the reaction Ru(CH3)Cp(CO)2* → RuCp(CO)2* + CH3* on Ru(0001) was studied in r²SCAN+rVV10//rev-vdW-DF2 (remark: this method puts whole depositions too far uphill), where its reaction energy (each species adsorbed separately) equals -1.36 eV. Within RPBE//rev-vdW-DF2, the reaction CO* → C* + O* on Mo(110) precovered with 12.5 CO per nm² (1.12 nm² cell) (remark: not checked against measurements) is found to have a reaction energy (each species adsorbed separately) of -0.24 eV.